Calculated properties

According to GGA-PBEsol, AgNiCo<sub>2</sub> in No. 156 (-0.5% axial strain in the [0001] direction) has a net moment of 0.96 μB per atom. At the PBE+D3(BJ) level, vanadium diselenide (VSe<sub>2</sub>) in No. 164 (remark: doubtful) shows a net moment of 0.11 μB per atom.